Calculated properties

crystal & space group & functional & magnetic moment [μ_B/atom] \\
\hline
KBaAsO4 & Pnma, orthorhombic & r2SCAN & 0.00 \\
KNiSbO4 & Cm, monoclinic & r²SCAN+U & 0.00 \\